{"formula": "Sr3PtO4", "sg": "I4/mmm", "xc": "RS-DDH", "theoretical electronic band gap [eV]": 3.76}
{"formula": "V4CrFe", "sg": "P4/mmm", "xc": "WC", "theoretical electronic band gap [eV]": 0.00}
{"formula": "Lu5InWO12", "sg": "P1", "xc": "DFT-PBEsol", "arithmetic mean of the Voigt and Reuss shear moduli [GPa]": 68.88, "Hill Young's modulus EH [GPa]": 180.1, "Poisson's ratio from the Hill-averaged bulk and shear moduli": 0.307, "polycrystalline longitudinal elastic wave velocity vl [km s⁻¹]": 5.112, "polycrystalline shear wave velocity [km s⁻¹]": 2.698}
{"formula": "corundum-type Mn2O3", "sg": "R-3c", "lab value": "Mn2O3 (cubic, Ia-3): formation enthalpy -958 kJ/mol (298 K)", "xc": "BLYP", "remark": "doubtful: it includes the strain energy of another functional's geometry", "E_f [eV per atom]": -1.73}